DFT results

Compound	Space group	Functional	Remark	Formation energy from the elements [eV/atom]	measured
A15 V3Sb	-	MS1	-	-0.31	-
Au2AlGaS4	I-4, no. 82	PET-OMAD-S (machine-learned potential)	-	-0.48	-
Cu6SnTeSe4S4	Imm2, no. 44	r²SCAN+rVV10	-	-0.18	-
NaPSe2	R-3m	RPA@r²SCAN	-	-0.41	-
YScIn2N4	P4mm	PET-OMAD-S (machine-learned potential)	-	-0.88	-
HfIr2	Cmmm, no. 65	MACE-MPA-0 (machine-learned potential)	-	-0.84	-
Ta3Ti2	I4/mmm, no. 139	mBEEF	-	0.11	-
Ba3SiSe3SO	Cm, no. 8	r²SCAN	-	-2.09	-
ZrScRh10	C2/m, no. 12	LDA	doubtful: it includes the strain energy of another functional's geometry	-0.39	-
ZnAl2Se4	P-42m	MS2	doubtful: it includes the strain energy of another functional's geometry	-0.88	-
Pd3Ni3CuAu2In3	P-1, no. 2	r²SCAN	-	-0.24	-
Hg2Cd2SeTe3	Amm2, no. 38	r²SCAN	-	-0.40	-
Heusler ZrNi2In	Fm-3m	r²SCAN	-	-0.44	-
Mo4Cu3Pt	Cmm2, no. 35	r²SCAN+SOC	-	0.09	-
InGa3PSb3	P3m1, no. 156	rVV10+SOC	-	-0.10	-
PtPb2	Fm-3m, no. 225	r²SCAN	-	-0.23	-
NbCo3Si4	R3, no. 146	HSE06	-	-0.12	-
zinc metasilicate	Amm2, no. 38	PBEsol	-	-2.22	ZnSiO3 (phase not stated): formation enthalpy = -1260 kJ/mol, or -2.612 eV/atom (298 K)
Ba8Ni3Pt	R-3m, no. 166	SevenNet-0 (machine-learned potential)	-	-0.14	-
FeRu2Al	R-3m, no. 166	LDA	doubtful: it includes the strain energy of another functional's geometry	-0.24	-
InGa2N2As	P3m1, no. 156	HSE06	-	-0.09	-
CsRbTe	P42/mmc, no. 131	PBEsol	-	-1.00	-
ScHfGa6	P4/mmm, no. 123	MS2	-	-0.51	-
MgFeGa	I4mm, no. 107	PBEsol	not the ground state	0.03	-
HfTi2Ru3Fe3Ge3	Imm2	vdW-DF2	-	-0.36	-
TiNiSi2	P4/nmm	LDA	doubtful: it includes the strain energy of another functional's geometry	-0.68	-
Ti3Sn	Pm-3n	rev-vdW-DF2	-	-0.31	-
Sc2AlN3	Pmmm	PBEsol	-	-1.74	-
Cs2SbOF5	I4mm, no. 107	r²SCAN	-	-2.65	-
KAg2PTe4	I-42m, no. 121	PET-OMat-S+D3(BJ) (machine-learned potential)	doubtful: it relaxed to a cell whose proportions differ from the given one's by over 8%	-0.15	-
Pb2SeS	C2/m	optB86b-vdW	doubtful: it includes the strain energy of another functional's geometry	-0.62	-
Mg4SSeTe2	Cm	r²SCAN	-	-1.26	-